Simulation summary

The (11-20) surface of CdZnSSe in P3m1 (4.1 Å film) was studied in HSE06@PBE, where its EA equals 3.4 eV.
Within HSE06@PBE, a sheet of lead tin sulfide (PbSnS₂) (remark: doubtful) is found to have an EA of 2.3 eV.
Within revPBE+D3(BJ), a neutral S vacancy (site 2 of 2) in a sheet of As2S3 (30-atom cell) is found to have an EA of 3.7 eV.
The (11-20) surface of MgZn2Te3 in P3m1 (6.7 Å film) was studied in vdW-DF-cx, where its EA equals 3.2 eV.
Within HSE06@PBE, the (11-20) surface of InAlCTe in R3m (5.8 Å film) is found to have an EA of 4.1 eV.
A sheet of monoclinic BiSb₅Te₉ in No. 8 (2 layers) was studied in r2SCAN+D3(BJ), where its EA equals 4.2 eV.
Within DFT (PBEsol), the (001) facet of orthorhombic thorium cerium oxide (Th₂CeO₆) in No. 71 (11.7 Å film) is found to have an EA of 2.7 eV.
A sheet of rhombohedral indium(II) telluride in No. 160 (2 layers) was studied in HSE06 hybrid DFT (remark: doubtful), where its EA equals 3.8 eV.